First-principles data

Q: What does rev-vdW-DF2 give for I adatom on the Ni-terminated (100) facet of δ-Ni$_2$Si, with lattice parameters b < a < c and 2.9 CH$_2$CHCH$_2$ per nm² preadsorbed (1.05 nm² of surface per periodic cell) (remark: the layer rearranges into a higher form than its reference, and a lower one may exist)?
A: The shortest I–Ni bond length between adsorbate and surface is 2.58 Å.